First-principles data

r2SCAN gives a neutral native Os interstitial (Os_i) in PbOsO3 in I4_1/amd, No. 141 (40-atom cell) a largest shift of a host atom of 1.052 Å.

r2SCAN gives a neutral native Zn interstitial (Zn_i) in Sr4Zn in I4/mmm, No. 139 (25-atom cell) a largest shift of a host atom of 0.152 Å.

r2SCAN gives a neutral Ar interstitial (Ar_i) in Ti8PdSi2Sb4 in C2, No. 5 (30-atom cell) a largest shift of a host atom of 2.219 Å.

r2SCAN gives a neutral native Ru interstitial (Ru_i) in RuAgSn4 in Fmmm, No. 69 (24-atom cell) a largest shift of a host atom of 0.178 Å.

r2SCAN gives a neutral native Sb interstitial (Sb_i) in Ga6P3As2Sb in Pmm2, No. 25 (24-atom cell) a largest shift of a host atom of 1.964 Å.

r2SCAN predicts that a neutral Co interstitial (Co_i) in 4H-SiC (72-atom cell) has a largest shift of a host atom of 0.120 Å.

r²SCAN+D3(BJ) predicts that a neutral O interstitial in Nb2W2S7Te in P3m1 (36-atom cell) (remark: doubtful: the cells may differ in a second way, such as a distortion that only some of them made, so their differences needn't come from the stated change) has a largest shift of a host atom of 1.473 Å.

PBEsol gives a neutral Sr interstitial in SrAg2Te2 in P-3m1 (45-atom cell) a largest shift of a host atom of 2.098 Å.

r2SCAN gives a neutral O interstitial in La6ZrO12 in R-3 (38-atom cell) a largest shift of a host atom of 0.259 Å.

r2SCAN gives a neutral H interstitial in Zn13Al2 in R-3m (30-atom cell) a largest shift of a host atom of 0.044 Å.

r²SCAN+D3(BJ) gives a neutral native Se interstitial (Se_i) in La2SeF2Cl2 in R-3m, No. 166 (28-atom cell) a largest shift of a host atom of 1.091 Å.

r2SCAN predicts that a neutral native O interstitial (O_i) in CsRbK2OI2 in I4mm, No. 107 (35-atom cell) has a largest shift of a host atom of 0.700 Å.